DFT results

| Crystal | Case | Theory | Remark | Shortest edge of the pseudocubic cell [Å] | Middle edge of the pseudocubic cell [Å] | Longest edge of the pseudocubic cell [Å] |
|---|---|---|---|---|---|---|
| strontium-doped HfO2, monoclinic P21/c polymorph, 3.12% cation-site substitution, 1.56% of O sites vacant as compensation | polar-phase (001) in-plane lattice, ε∥ = +3%, this phase in its lowest-energy epitaxial orientation, single quasirandom Hf31SrO63 supercell | PBEsol | not checked against measurements | 5.091 | 5.174 | 5.397 |
| strontium-doped ZrO2, monoclinic P21/c polymorph, 3.12% cation-site substitution, 1.56% of O sites vacant as compensation | polar-phase (111) in-plane lattice, ε∥ = +3%, this phase in its lowest-energy epitaxial orientation, single quasirandom Zr31SrO63 supercell | LDA | not checked against measurements | 4.958 | 5.117 | 5.328 |